A (11-20) slab of WC-type HfS (film 11.7 angstroms in thickness) was studied in r2SCAN, where its surface energy equals 2.03 J/m2.

Within HSE06, a (100) slab of Ag2BaSiSe2Te2 in C2 (film 7.3 angstroms in thickness) is found to have a surface energy of 0.17 J/m2.

Within LDA, a (100) slab of AlHf2Si2 in Immm (film 9.6 angstroms in thickness) (remark: doubtful: it includes the strain energy of another functional's geometry) is found to have a surface energy of 2.04 J/m2.

Within PBEsol, a (010) slab of InBi2S4I in C2/m (film 5.9 angstroms in thickness) is found to have a surface energy of 0.51 J/m2.

The (110) surface of Mg4ScRh5 in P4/mmm (4.4 Å film) was studied in LDA (remark: doubtful: it includes the strain energy of another functional's geometry), where its surface energy equals 1.89 J/m2.

A (110) slab of Pd2PtMg3 in P4/mmm (film 12.7 angstroms in thickness) was studied in r2SCAN, where its surface energy equals 1.38 J/m2.

A (001) slab of pyrite-type GeN2 (film 4.7 angstroms in thickness) was studied in r2SCAN, where its surface energy equals 1.82 J/m2.

Within HSEsol, the (101) surface of BaSr2Sc2O6 in I4/mmm (4.0 Å film) (remark: doubtful: it includes the strain energy of another functional's geometry) is found to have a surface energy of 0.78 J/m2.

A (001) slab of Cr2Ti3N5 in Immm (film 14.6 angstroms in thickness) was studied in r2SCAN, where its surface energy equals 2.77 J/m2.

A (100) slab of Al2PAs in Pmn21 (film 9.8 angstroms in thickness) was studied in r²SCAN+rVV10 (remark: doubtful: it includes the strain energy of another functional's geometry), where its surface energy equals 0.97 J/m2.

The (100) surface of In2STe2 in Imm2 (6.5 Å film) was studied in PBEsol, where its surface energy equals 0.40 J/m2.

A (10-10) slab of Bi2ZnSr6 in P-62m (film 15.3 angstroms in thickness) was studied in BEEF-vdW (remark: doubtful: it includes the strain energy of another functional's geometry), where its surface energy equals 0.41 J/m2.

A (010) slab of Al2Si2O7 in P21/c (film 14.0 angstroms in thickness) was studied in HSE06, where its surface energy equals 1.13 J/m2.

A (100) slab of BiIrS in Pca21 (film 12.3 angstroms in thickness) was studied in HISS+SOC (remark: doubtful: it includes the strain energy of another functional's geometry), where its surface energy equals 1.08 J/m2.

A (0001) slab of Cu2Pt3 in R-3m (film 10.8 angstroms in thickness) was studied in PET-MAD-S 1.6 (machine-learned potential), where its surface energy equals 1.36 J/m2.

Within r2SCAN, the (101) surface of rutile WO2 in P42/mnm (7.1 Å film) (remark: doubtful: the cells may differ in a second way, such as a distortion that only some of them made, so their differences needn't come from the stated change) is found to have a surface energy of 1.68 J/m2.

Within rev-vdW-DF2, the (110) surface of Sc2InAlN4 in P4mm (11.1 Å film) (remark: doubtful: it includes the strain energy of another functional's geometry) is found to have a surface energy of 1.05 J/m2.

A (010) slab of Pd2Ta in Immm (film 3.8 angstroms in thickness) was studied in HISS (remark: doubtful: it includes the strain energy of another functional's geometry), where its surface energy equals 2.52 J/m2.

A (101) slab of CuIrMg4 in P4/mmm (film 9.1 angstroms in thickness) was studied in PET-OMat-S (machine-learned potential), where its surface energy equals 1.10 J/m2.

A (100) slab of Al2Pd5La in I4/mmm (film 8.3 angstroms in thickness) was studied in PET-MAD-S 1.6 (machine-learned potential), where its surface energy equals 1.46 J/m2.

Within LDA, a (101) slab of Al5Pt4Rh in P4/m (film 11.3 angstroms in thickness) (remark: doubtful: it includes the strain energy of another functional's geometry) is found to have a surface energy of 2.03 J/m2.

Within r²SCAN+SOC, the (010) surface of Rh5Al in Cmmm (11.4 Å film) (remark: doubtful: it includes the strain energy of another functional's geometry) is found to have a surface energy of 2.39 J/m2.

Within HSE06, the (110) surface of Mg3Sc4Hf in P4/mmm (6.8 Å film) (remark: doubtful: it includes the strain energy of another functional's geometry) is found to have a surface energy of 1.22 J/m2.

Within HSE06, a (100) slab of Sn3Ag8 in C2/m (film 13.6 angstroms in thickness) (remark: doubtful: it includes the strain energy of another functional's geometry) is found to have a surface energy of 0.75 J/m2.

A (110) slab of AlPd2 in I4/mmm (film 14.5 angstroms in thickness) was studied in PBEsol, where its surface energy equals 1.62 J/m2.

A (010) slab of HfGeN2O in Cc (film 9.3 angstroms in thickness) was studied in LDA (remark: doubtful: it includes the strain energy of another functional's geometry), where its surface energy equals 1.59 J/m2.

A (100) slab of InPtMg in I4mm (film 13.9 angstroms in thickness) was studied in PBEsol, where its surface energy equals 1.27 J/m2.

Within HSE06, a (010) slab of Sn2Al2La3 in Immm (film 6.8 angstroms in thickness) (remark: doubtful: it includes the strain energy of another functional's geometry) is found to have a surface energy of 1.17 J/m2.

Within PET-OMat-S (machine-learned potential), a (010) slab of WSrO4 in Cmc21 (film 14.5 angstroms in thickness) is found to have a surface energy of 0.33 J/m2.

Within PET-MAD-S 1.6 (machine-learned potential), the (11-20) surface of Pb2CdSeTe2 in P3m1 (4.4 Å film) is found to have a surface energy of 0.16 J/m2.

A (110) slab of ZnSr2PAs in Cmc21 (film 8.2 angstroms in thickness) was studied in r²SCAN+D3(BJ)-ATM, where its surface energy equals 1.02 J/m2.

Within HISS, a (010) slab of ZnSr2GeN in P21/m (film 7.5 angstroms in thickness) (remark: doubtful: it includes the strain energy of another functional's geometry) is found to have a surface energy of 0.94 J/m2.